{"formula": "shorted FeCAP made of (001)-oriented Pca21 Hf₀.₅Zr₀.₅O₂ and (111)-oriented, titanium-terminated TiN electrodes", "case": "8 cation planes thick, ordered alloy, rock-salt TiN strained to fit the film, abrupt single-domain model, polarization counted from cubic fluorite, with 1/6 O removed for each outermost cation at its top interface, polarized away from the top interface", "xc": "r²SCAN+rVV10", "remark": "not checked against measurements; the film became distorted at an interface", "out-of-plane polarization change ΔPz from cubic fluorite to the film-center structure at zero field [μC cm⁻²]": 50.1, "dielectric displacement at the film centre [μC cm⁻²]": 49.3, "mid-film strain along the film normal, referenced to bulk with identical in-plane lattice constants [%]": 0.2, "mean out-of-plane polar cation–anion displacement δz in the bulk crystal [Å]": 0.29}
{"formula": "a shorted capacitor of polar (Pca21) Hf0.5Zr0.5O2 (001) between Mo(110) electrodes", "case": "8 cation planes thick, ordered alloy, bcc Mo strained to fit the film, abrupt single-domain model, polarization counted from cubic fluorite, with Ti in place of all the outermost cations at its top interface, polarized away from the top interface", "xc": "r²SCAN+rVV10", "remark": "not checked against measurements", "out-of-plane polarization change ΔPz from cubic fluorite to the film-center structure at zero field [μC cm⁻²]": 57.7, "dielectric displacement at the film centre [μC cm⁻²]": 58.3, "mid-film strain along the film normal, referenced to bulk with identical in-plane lattice constants [%]": -0.1, "mean out-of-plane polar cation–anion displacement δz in the bulk crystal [Å]": 0.29}